DFT results

| crystal | system | functional | force on sulfur directed back towards the surface at 7.01 fs [eV/Å] | force on sulfur directed back towards the surface at 14.68 fs [eV/Å] | force on sulfur directed back towards the surface at 23.01 fs [eV/Å] | force on sulfur directed back towards the surface at 32.09 fs [eV/Å] | force on sulfur directed back towards the surface at 43.26 fs [eV/Å] | force on sulfur directed back towards the surface at 56.77 fs [eV/Å] |
|---|---|---|---|---|---|---|---|---|
| bare zinc-blende ZnS(110) | recoil ejection of S from the surface, kick along the outward normal to the S atom, which has 4 S-Zn bonds to the surface and lies 2.05 Å below the highest atom, 1.22 nm² cell at 0 K, one trajectory after a recoil of 10.14 eV | r2SCAN molecular dynamics | 3.67 | 3.90 | 2.79 | 3.13 | 0.97 | 0.76 |